Ba2Sr3InGa5 [P-6m2] by r2SCAN => average volume of barium atoms by Bader partitioning 31.6 Å3, average volume of strontium atoms by Bader partitioning 21.9 Å3, average volume of indium atoms by Bader partitioning 59.4 Å3, average volume of gallium atoms by Bader partitioning 27.0 Å3
orthorhombic K$_{2}$Cd$_{3}$Te$_{4}$ [Pnma] by r2SCAN+rVV10 => occupation n_5p per Te atom 5.1, VBM-referenced center of mass of the occupied Te 5p partial DOS -1.54 eV
orthorhombic SrCa$_{5}$Ga$_{6}$ [Cmmm] by r2SCAN => strontium 4d density of states at the Fermi energy per eV per strontium atom 0.35, calcium 3d density of states at the Fermi energy per eV per calcium atom 0.28, gallium 4s density of states at the Fermi energy per eV per gallium atom 0.045, gallium 4p density of states at the Fermi energy per eV per gallium atom 0.46
tetragonal K$_{2}$CuP$_{2}$O$_{7}$ [P-42$_{1}$m] by r2SCAN => B/G ratio 1.75, longitudinal wave speed c$_{L}$ 5.64 km/s, transverse sound velocity 3.21 km/s, average acoustic velocity 3.57 km/s, Θ$_{D}$ 432 K, κ$_{min}$ 1.1 W m⁻¹ K⁻¹
Ta4NbMo [C2/m] by r2SCAN => bulk modulus B$_{0}$ 207 GPa
rhombohedral LiPd$_{2}$Al$_{4}$ [R-3m] by r2SCAN => palladium 4d density of states at the Fermi energy per eV per palladium atom 0.14, aluminum 3p density of states at the Fermi energy per eV per aluminum atom 0.36
orthorhombic FeCo$_{14}$Ir [Amm2] by r2SCAN => first-neighbor distance r(Co–Co) 2.44 angstrom, minimum Co–Ir interatomic distance 2.50 angstrom, minimum Fe–Co interatomic distance 2.50 angstrom
tetragonal MnNiCu$_{2}$ [I-4m2] by r2SCAN => DOS at the Fermi level 0.36 per eV per atom
monoclinic BaLa(BO$_{3}$)$_{2}$ [C2/c] by r2SCAN => average net Bader charge per Ba atom 1.67 e, average net Bader charge per La atom 2.28 e, average net Bader charge per B atom 2.40 e, average net Bader charge per O atom -1.46 e
La2NiIrZn4 [Amm2] by r2SCAN => average volume of lanthanum atoms by Bader partitioning 22.1 Å3, average volume of nickel atoms by Bader partitioning 16.2 Å3, average volume of iridium atoms by Bader partitioning 23.6 Å3, average volume of zinc atoms by Bader partitioning 17.3 Å3
Sr2CaTi3O9 [P4/mmm] by r2SCAN => ΔE$_{f}$ -3.43 eV per atom
monoclinic Ca$_{2}$ZrMoO$_{6}$ [P2$_{1}$/c] by r2SCAN+U => elastic stiffness C46 -0.1 GPa
monoclinic Rb$_{3}$Nd$_{2}$DySe$_{6}$ [C2/m] by r2SCAN+rVV10 => electron effective mass along b 0.47 m0, effective mass of electrons along the crystallographic a axis 0.47 m0, out-of-plane (⊥ ab) electron effective mass m* 0.71 m0
orthorhombic ZrMn$_{4}$B$_{2}$ [Cmmm] by r2SCAN => first-neighbor distance r(B–B) 1.79 angstrom, minimum Mn–B interatomic distance 2.23 angstrom, minimum Zr–B interatomic distance 2.64 angstrom
tetragonal Ta$_{4}$WMo [P4/mmm] by r2SCAN => DOS at the Fermi level (SOC included) 0.90 per eV per atom
(H3O)K(HSO4)2 [P21/c] by r2SCAN => minimum H–O interatomic distance 1.00 angstrom, minimum S–O interatomic distance 1.44 angstrom, minimum K–O interatomic distance 2.70 angstrom
orthorhombic ScNiRh [Imma] by r2SCAN => DOS at the Fermi level 0.98 per eV per atom
monoclinic C$_{10}$H$_{5}$Ag$_{2}$N$_{3}$O$_{4}$ [Cc] by r2SCAN+rVV10 shifted to the HSE06 gap => refractive index (589 nm, 32° from c) 1.65, n (λ = 589 nm, E at 40° to a) 2.16, n$_{b}$(589 nm) 2.17
tetragonal ScRh$_{8}$ [I4/mmm] by r2SCAN => net magnetization 0.15 μB per atom
orthorhombic Sr$_{2}$PO$_{3}$N [Pnma] by r2SCAN => ∂E$_{g}$/∂p 54.6 meV/GPa, theoretical band gap volume deformation potential -4.82 eV, hydrostatic bulk modulus 88.2 GPa
hexagonal RaSr$_{2}$Y$_{6}$O$_{12}$ [P-6] by r2SCAN => ΔE$_{f}$ -3.58 eV per atom
monoclinic CaTiOsO$_{6}$ [C2] by r2SCAN shifted to the HSE06 gap => theoretical absorption threshold measured from the band-gap energy 0.03 eV, lowest photon energy with direct absorption coefficient α$_{dir}$ ≥ 10 μm⁻¹ 1.51 eV, direct-transition absorption coefficient α(589 nm) 0.70 per μm, ideal PCE at 0.5 μm absorber thickness (direct transitions only) 28.8 %
monoclinic ThWO$_{4}$(TeO$_{3}$) [P2$_{1}$/c] by r2SCAN => average volume of thorium atoms by Bader partitioning 17.3 Å3, average volume of tungsten atoms by Bader partitioning 9.2 Å3, average volume of tellurium atoms by Bader partitioning 16.1 Å3, average volume of oxygen atoms by Bader partitioning 13.3 Å3
trigonal CeAlSi$_{2}$ [P-3m1] by r2SCAN => cerium 5d density of states at the Fermi energy per eV per cerium atom 0.35, cerium 4f density of states at the Fermi energy per eV per cerium atom 0.66, aluminum 3p density of states at the Fermi energy per eV per aluminum atom 0.077, silicon 3p density of states at the Fermi energy per eV per silicon atom 0.12